Calculated properties

Q: What does DFT-r2SCAN give for PtCu in Cmcm?
A: The electrical resistivity at 300 K is 9.9 micro-ohm cm.

Q: What does DFT-HSE06 give for NbSi in Cmcm?
A: The density of states within about 0.2 eV of the Fermi energy is 0.409 states/eV per atom and the average band velocity magnitude at E_F is 6.701 10⁵ m/s.

Q: What does DFT-HSE06 give for ScSn in Cmcm?
A: The atomic volume is 23.6 Å³ per atom.

Task: estimate the PET-MAD-S 1.6 (machine-learned potential) result for Li2BF5 in I41/amd.
Answer: E_form -3.17 eV/atom